r2SCAN+rVV10 run on CuYKBr₅ [C2/c] finished: main component Vzz of the EFG tensor at Cu = -0.88 ×10²¹ V/m², EFG asymmetry parameter η at the Cu site = 0.25, absolute value of eQV_zz/h at the copper nucleus = 4.68 MHz, highest Cu NQR frequency = 2.36 MHz
DFT-r2SCAN run on Al₆Ga₂Co [P6̄2m] finished: 11 component of the elastic stiffness tensor in Voigt notation = 178 GPa, 12 component of the elastic stiffness tensor in Voigt notation = 53.2 GPa, 13 component of the elastic stiffness tensor in Voigt notation = 61.1 GPa, 33 component of the elastic stiffness tensor in Voigt notation = 98.1 GPa, 44 component of the elastic stiffness tensor in Voigt notation = 35.8 GPa
DFT-r2SCAN run on Sn₃Pd₄RhSr₂ [P4̄m2] finished: density of states at the Fermi level = 0.74 per eV per atom
DFT-r2SCAN run on Mg2Pd2Au3 [C2/m] finished: 46 component of the elastic stiffness tensor in Voigt notation = 5.8 GPa
DFT-r2SCAN run on Y2Ni4CuGe3 [P-4m2] finished: unscreened plasma energy of the conduction electrons = 4.19 eV, lowest of the three principal unscreened plasma energies = 3.61 eV, lowest plasmon frequency = 16.01 eV, LSPR quality factor −ε′/ε″ (λ = 633 nm) = 0.27, solar absorptivity of the opaque material = 41 %, luminous transmittance of a 10 nm thick film = 33 %
DFT-r2SCAN run on AuAgCu₂ [P4/mmm] finished: real permittivity ε′ at 633 nm = -11, imaginary relative permittivity (2nk) at 633 nm = 5.1
r2SCAN+rVV10 run on C₁₄H₈F₁₆I₂N₂ [P1̄] finished: electron occupation of the 2p subshell per carbon atom = 2.2, centroid of the occupied C 2p PDOS (E_VBM = 0) = -5.44 eV, electron occupation of the 1s subshell per hydrogen atom = 0.7, centroid of the occupied H 1s PDOS (E_VBM = 0) = -4.24 eV, electron occupation of the 2p subshell per nitrogen atom = 3.6, centroid of the occupied N 2p PDOS (E_VBM = 0) = -2.18 eV
DFT-r2SCAN run on InEuN [P4/nmm] finished: magnetic moment = 2.23 Bohr magnetons per atom